Relaxed structures from a DFT study of Re (P63/mmc); in tension along [10-10]

They can include metastable forms, forms that only their symmetry keeps from distorting, and reference structures, such as a clean host or a free molecule. Many lattices were held, and may come from another functional.

The crystal (Re), relaxed in r2SCAN with its tensile strain held at 1% and its other strains free:
{"group": "Cmcm", "cell": {"a": 2.746, "b": 4.822, "c": 4.453}, "sites": [["Re", "4c", 0, 0.1656, 0.25]]}

The crystal (Re), relaxed in r2SCAN with its tensile strain held at 2.5% and its other strains free:
{"group": "Cmcm", "cell": {"a": 2.733, "b": 4.894, "c": 4.437}, "sites": [["Re", "4c", 0, 0.1639, 0.25]]}

The crystal (Re), relaxed in r2SCAN with its tensile strain held at 5% and its other strains free:
{"group": "Cmcm", "cell": {"a": 2.714, "b": 5.013, "c": 4.406}, "sites": [["Re", "4c", 0, 0.1619, 0.25]]}

The crystal (Re), relaxed in r2SCAN with its tensile strain held at 7.5% and its other strains free:
{"group": "Cmcm", "cell": {"a": 2.698, "b": 5.132, "c": 4.373}, "sites": [["Re", "4c", 0, 0.1609, 0.25]]}

The crystal (Re), relaxed in r2SCAN with its tensile strain held at 10% and its other strains free:
{"group": "Cmcm", "cell": {"a": 2.686, "b": 5.252, "c": 4.335}, "sites": [["Re", "4c", 0, 0.1599, 0.25]]}

The crystal (Re), relaxed in r2SCAN with its tensile strain held at 12.5% and its other strains free:
{"group": "Cmcm", "cell": {"a": 2.677, "b": 5.371, "c": 4.3}, "sites": [["Re", "4c", 0, 0.1594, 0.25]]}

The crystal (Re), relaxed in r2SCAN with its tensile strain held at 15% and its other strains free:
{"group": "Cmcm", "cell": {"a": 2.67, "b": 5.49, "c": 4.268}, "sites": [["Re", "4c", 0, 0.1593, 0.25]]}

The crystal (Re), relaxed in r2SCAN with its tensile strain held at 17.5% and its other strains free:
{"group": "Cmcm", "cell": {"a": 2.666, "b": 5.61, "c": 4.235}, "sites": [["Re", "4c", 0, 0.1602, 0.25]]}

The crystal (Re), relaxed in r2SCAN with its tensile strain held at 20% and its other strains free:
{"group": "Cmcm", "cell": {"a": 2.663, "b": 5.729, "c": 4.202}, "sites": [["Re", "4c", 0, 0.161, 0.25]]}

The crystal (Re), relaxed in r2SCAN with its tensile strain held at 22.5% and its other strains free:
{"group": "Cmcm", "cell": {"a": 2.663, "b": 5.848, "c": 4.164}, "sites": [["Re", "4c", 0, 0.1621, 0.25]]}

The crystal (Re), relaxed in r2SCAN with its tensile strain held at 27.5% and its other strains free:
{"group": "Cmcm", "cell": {"a": 2.67, "b": 6.087, "c": 4.076}, "sites": [["Re", "4c", 0, 0.1629, 0.75]]}

The crystal (Re), relaxed in r2SCAN with its tensile strain held at 25% and its other strains free:
{"group": "Cmcm", "cell": {"a": 2.664, "b": 5.968, "c": 4.125}, "sites": [["Re", "4c", 0, 0.1624, 0.75]]}

The crystal (Re), relaxed in PBEsol with its tensile strain held at 1% and its other strains free:
{"group": "Cmcm", "cell": {"a": 2.747, "b": 4.822, "c": 4.443}, "sites": [["Re", "4c", 0, 0.1656, 0.75]]}

The crystal (Re), relaxed in PBEsol with its tensile strain held at 2.5% and its other strains free:
{"group": "Cmcm", "cell": {"a": 2.734, "b": 4.894, "c": 4.428}, "sites": [["Re", "4c", 0, 0.1641, 0.25]]}

The crystal (Re), relaxed in PBEsol with its tensile strain held at 5% and its other strains free:
{"group": "Cmcm", "cell": {"a": 2.715, "b": 5.013, "c": 4.398}, "sites": [["Re", "4c", 0, 0.1622, 0.75]]}

The crystal (Re), relaxed in PBEsol with its tensile strain held at 7.5% and its other strains free:
{"group": "Cmcm", "cell": {"a": 2.701, "b": 5.132, "c": 4.366}, "sites": [["Re", "4c", 0, 0.1609, 0.25]]}

The crystal (Re), relaxed in PBEsol with its tensile strain held at 10% and its other strains free:
{"group": "Cmcm", "cell": {"a": 2.688, "b": 5.252, "c": 4.329}, "sites": [["Re", "4c", 0, 0.1598, 0.25]]}

The crystal (Re), relaxed in PBEsol with its tensile strain held at 12.5% and its other strains free:
{"group": "Cmcm", "cell": {"a": 2.681, "b": 5.371, "c": 4.29}, "sites": [["Re", "4c", 0, 0.1593, 0.25]]}

The crystal (Re), relaxed in PBEsol with its tensile strain held at 15% and its other strains free:
{"group": "Cmcm", "cell": {"a": 2.675, "b": 5.49, "c": 4.258}, "sites": [["Re", "4c", 0, 0.1591, 0.25]]}

The crystal (Re), relaxed in PBEsol with its tensile strain held at 17.5% and its other strains free:
{"group": "Cmcm", "cell": {"a": 2.667, "b": 5.61, "c": 4.231}, "sites": [["Re", "4c", 0, 0.1599, 0.25]]}

The crystal (Re), relaxed in PBEsol with its tensile strain held at 20% and its other strains free:
{"group": "Cmcm", "cell": {"a": 2.663, "b": 5.729, "c": 4.198}, "sites": [["Re", "4c", 0, 0.3397, 0.75]]}

The crystal (Re), relaxed in PBEsol with its tensile strain held at 25% and its other strains free:
{"group": "Cmcm", "cell": {"a": 2.667, "b": 5.968, "c": 4.112}, "sites": [["Re", "4c", 0, 0.1614, 0.25]]}

The crystal (Re), relaxed in PBEsol with its tensile strain held at 27.5% and its other strains free:
{"group": "Cmcm", "cell": {"a": 2.674, "b": 6.087, "c": 4.056}, "sites": [["Re", "4c", 0, 0.1619, 0.25]]}

The crystal (Re), relaxed in PBEsol with its tensile strain held at 22.5% and its other strains free:
{"group": "Cmcm", "cell": {"a": 2.664, "b": 5.848, "c": 4.154}, "sites": [["Re", "4c", 0, 0.3393, 0.75]]}

The crystal (Re), relaxed in RPBE with its tensile strain held at 1% and its other strains free:
{"group": "Cmcm", "cell": {"a": 2.773, "b": 4.868, "c": 4.489}, "sites": [["Re", "4c", 0, 0.1657, 0.25]]}

The crystal (Re), relaxed in RPBE with its tensile strain held at 2.5% and its other strains free:
{"group": "Cmcm", "cell": {"a": 2.76, "b": 4.941, "c": 4.474}, "sites": [["Re", "4c", 0, 0.1642, 0.25]]}

The crystal (Re), relaxed in RPBE with its tensile strain held at 5% and its other strains free:
{"group": "Cmcm", "cell": {"a": 2.742, "b": 5.061, "c": 4.444}, "sites": [["Re", "4c", 0, 0.3376, 0.75]]}

The crystal (Re), relaxed in RPBE with its tensile strain held at 7.5% and its other strains free:
{"group": "Cmcm", "cell": {"a": 2.727, "b": 5.182, "c": 4.412}, "sites": [["Re", "4c", 0, 0.1614, 0.25]]}

The crystal (Re), relaxed in RPBE with its tensile strain held at 10% and its other strains free:
{"group": "Cmcm", "cell": {"a": 2.714, "b": 5.302, "c": 4.375}, "sites": [["Re", "4c", 0, 0.3396, 0.75]]}

The crystal (Re), relaxed in RPBE with its tensile strain held at 12.5% and its other strains free:
{"group": "Cmcm", "cell": {"a": 2.706, "b": 5.423, "c": 4.339}, "sites": [["Re", "4c", 0, 0.3399, 0.75]]}

The crystal (Re), relaxed in RPBE with its tensile strain held at 15% and its other strains free:
{"group": "Cmcm", "cell": {"a": 2.7, "b": 5.543, "c": 4.307}, "sites": [["Re", "4c", 0, 0.1603, 0.25]]}

The crystal (Re), relaxed in RPBE with its tensile strain held at 17.5% and its other strains free:
{"group": "Cmcm", "cell": {"a": 2.694, "b": 5.664, "c": 4.278}, "sites": [["Re", "4c", 0, 0.1611, 0.25]]}

The crystal (Re), relaxed in RPBE with its tensile strain held at 20% and its other strains free:
{"group": "Cmcm", "cell": {"a": 2.691, "b": 5.784, "c": 4.242}, "sites": [["Re", "4c", 0, 0.1618, 0.25]]}

The crystal (Re), relaxed in RPBE with its tensile strain held at 25% and its other strains free:
{"group": "Cmcm", "cell": {"a": 2.692, "b": 6.025, "c": 4.164}, "sites": [["Re", "4c", 0, 0.1628, 0.25]]}

The crystal (Re), relaxed in RPBE with its tensile strain held at 27.5% and its other strains free:
{"group": "Cmcm", "cell": {"a": 2.7, "b": 6.146, "c": 4.11}, "sites": [["Re", "4c", 0, 0.1633, 0.25]]}

The crystal (Re), relaxed in RPBE with its tensile strain held at 22.5% and its other strains free:
{"group": "Cmcm", "cell": {"a": 2.691, "b": 5.905, "c": 4.204}, "sites": [["Re", "4c", 0, 0.1624, 0.25]]}
